Computed values

With PBEsol, we obtain for AgLi2LaP2 (P-3m1) a bulk modulus of 70 GPa.
Calculations on InGa2Al2N5 (Imm2) with PET-OMAD-S (machine-learned potential) yield a bulk modulus of 174 GPa.
With PBEsol, we obtain for AuAlS2 (R-3m) a bulk modulus of 86 GPa.
With PBEsol, we obtain for MgTiAu4 (Cmmm) a bulk modulus of 148 GPa.
Calculations on Zr3PtAl3Ge2 (P-62m) with PBEsol yield a bulk modulus of 135 GPa.
With MACE-MPA-0 (machine-learned potential), we obtain for CaAlAg4 (F-43m) a bulk modulus of 59 GPa.
Calculations on BaIrAsO6 (P312) with SOGGA yield a bulk modulus of 108 GPa.
Calculations on ZrNb2W3 (P4/mmm) with HSE06 yield a bulk modulus of 216 GPa.
With PET-MAD-S 1.6+D3(BJ) (machine-learned potential), we obtain for Cd5ZnSe4Te2 (Cm) a bulk modulus of 47 GPa.
With SevenNet-0+D3(BJ) (machine-learned potential), we obtain for Ag2CaSnS4 (I-42m) (remark: doubtful: it relaxed to a cell whose proportions differ from the given one's by over 8%) a bulk modulus of 41 GPa.
With PBEsol, we obtain for PbNi2Sn2O7 (I4/mmm) (remark: not the ground state) a bulk modulus of 160 GPa.
Calculations on LiAgSe (Cmme) with PBEsol yield a bulk modulus of 35 GPa.
With HISS+SOC, we obtain for Rb2TlI3 (Immm) a bulk modulus of 12 GPa.
Calculations on Tl3BiSe3 (R3m) with PBEsol yield a bulk modulus of 23 GPa.
With PET-MAD-S 1.6 (machine-learned potential), we obtain for Cd4SSeTe2 (I-42m) a bulk modulus of 44 GPa.
Calculations on LaPt4Zn2 (I4/mmm) with PBEsol yield a bulk modulus of 162 GPa.
With PBEsol, we obtain for Ti5Pt3 (Im-3m) a bulk modulus of 188 GPa.
With EAM (force field), we obtain for Ti4Al3 (P6/mmm) (remark: doubtful: it relaxed to a cell whose proportions differ from the given one's by over 8%) a bulk modulus of 122 GPa.
Calculations on Ni4InSb (C2/m) with PBEsol yield a bulk modulus of 160 GPa.
With GAM, we obtain for Mg6NPSb2 (Fm-3m) a bulk modulus of 58 GPa.
Calculations on LaPtPdIn (R3m) with PET-OMat-S (machine-learned potential) yield a bulk modulus of 84 GPa.
Calculations on HfTa2NbC4 (Pmmm) with PBEsol yield a bulk modulus of 314 GPa.
With PBEsol, we obtain for Cs4PI (R-3m) a bulk modulus of 8 GPa.
With PET-OMAD-S (machine-learned potential), we obtain for In2AlNAs2 (Cm) a bulk modulus of 77 GPa.
With PBEsol, we obtain for BaCdPb (P63/mmc) a bulk modulus of 29 GPa.
With PET-OMat-S (machine-learned potential), we obtain for InGa2Al3As4Sb2 (Cm) a bulk modulus of 54 GPa.
Calculations on ordered HgS0.4Se0.6 (R3m) with PET-OMat-S+D3(BJ) (machine-learned potential) yield a bulk modulus of 51 GPa.
Calculations on NiPd5 (Cmmm) with PET-OMat-S (machine-learned potential) yield a bulk modulus of 159 GPa.
With EAM (force field), we obtain for MgTiAuCu (F-43m) a bulk modulus of 121 GPa.
Calculations on Ni2Pt2Al (C2/m) with PBEsol yield a bulk modulus of 229 GPa.
Calculations on Y2O2Te (P-3m1) with MACE-MPA-0 (machine-learned potential) yield a bulk modulus of 75 GPa.
Calculations on SrGeSb2O8 (C2/m) with HSE06 yield a bulk modulus of 52 GPa.